Computed values

[transition-state theory on PBEsol with r²SCAN+rVV10's prefactor] a single Ru adatom at a B step (with a triangular microfacet) of Cu(111) (remark: the same calculation in r2SCAN+rVV10 missed its lab check on barriers; the adatom is metastable, as it's lower once it enters or rearranges the surface): downhill hop rate across the step edge, per path, 25 °C = 0.00062 s⁻¹, downhill hop rate across the step edge, per path, 100 °C = 0.81 s⁻¹, downhill hop rate across the step edge, per path, 250 °C = 2900 s⁻¹, downhill hop rate across the step edge, per path, 400 °C = 270000 s⁻¹